Cd2ZnS2Te (P3m1) by PET-OMAD-S (machine-learned potential) -> elastic stiffness constant C$_{44}$ 16.61 GPa, Hill-averaged Poisson ratio 0.346, longitudinal wave speed c$_L$ in a polycrystal 3.869 km s⁻¹, transverse acoustic velocity v$_T$ in polycrystalline form 1.876 km s⁻¹, Debye temperature from elastic constants 212.7 K
CoRhMnSi (F-43m) by HSE06 -> near-Fermi-level density of states (DOS, window half-width ≈ 0.2 eV) 0.237 states/eV per atom, DOS spin polarization near E$_F$ 48.73 %, Hill shear modulus 87.89 GPa, Young's modulus (Voigt–Reuss–Hill average) 227.8 GPa, elastic stiffness constant C$_{11}$ 269.3 GPa, elastic stiffness constant C$_{12}$ 144.4 GPa
Ta$_3$S$_2$ (I4/mmm) by HSE06+D3(BJ) -> elastic stiffness constant C$_{44}$ 62.91 GPa, Hill-averaged Poisson ratio 0.273
Ti$_2$Ge$_5$C$_7$ (R3m), +2.4% biaxial strain in the (0001) plane by PBEsol -> ε$_s$ 17
Cu3Au-type Ir$_3$Ta, at 4 GPa by HSE06 -> lowest optical-branch frequency at the BZ center (negative for an imaginary mode) 132.7 cm-1
Sc$_4$Te$_3$SeS$_3$ (C2) by r2SCAN -> calculated density 4.576 g/cm^3, mean distance to the closest neighbouring atom 2.632 angstrom, lattice constant a 6.448 angstrom, cell parameter along the b axis 13.29 angstrom, unit-cell edge length c 6.463 angstrom, conventional unit cell angle β 104.7 °
Tl2TeS4 (I4/m) by PET-OMAD-S (machine-learned potential) -> E$_{form}$ -0.1 eV per atom
Mg$_2$SeTe (I-42d), at 3 GPa by revTPSS -> atomic volume 28 Å^3/atom
InZn$_2$Ti$_3$ (Cmmm) by PBEsol -> E$_{form}$ -0.2 eV per atom
CuPt$_3$Mn$_2$ (P4/mmm) by PBEsol+SOC -> total magnetic moment per atom 0.0 μB per atom
HgZnCdSe3 (Cc), -2% uniaxial strain along [010] by HSE06 -> distance from Zn to its farthest first-shell neighbor 2.496 angstrom, ⟨ε$_⊥$⟩ 0.658 %
ZrNi6Si4 (P-6m2) by PBEsol (remark: without LO-TO splitting) -> maximum zone-center phonon frequency (no LO-TO splitting) 432 cm-1
Li7O2Cl3 (I4/mmm) by DD-RSH-CAM -> calculated direct gap E$_g$,dir 9.013 eV
CuSc$_2$Mg (P4/mmm) by MACE-MPA-0 (machine-learned potential) -> Hill shear modulus 29.77 GPa, Young's modulus (Voigt–Reuss–Hill average) 75.78 GPa, elastic stiffness constant C$_{11}$ 95.61 GPa, elastic stiffness constant C$_{12}$ 34.85 GPa, elastic stiffness constant C$_{13}$ 46.12 GPa, elastic stiffness constant C$_{33}$ 61.83 GPa
Zn$_2$HgCdSe$_4$ (Amm2) by PBEsol (remark: doubtful: the gap is so narrow that the bands may be inverted) -> average electron effective mass 0.03 mₑ
B$_2$NSb (R3m) by PBEsol -> atomic volume 12 Å^3/atom